Simulation summary

Formula; Space group; Functional; Result
ZnCdAs₄; P2₁/c, monoclinic; the study of doping limits (r²SCAN, against HSE06's band edges); p-type pinning level E_pin − E_VBM -0.53 eV
InYSe₂; R3̄m, rhombohedral; the study of doping limits (r²SCAN+rVV10, against HSE06's band edges); "p-type pinning level E_pin − E_VBM -0.46 eV; n-type doping limit (E_CBM − EF) 1.07 eV"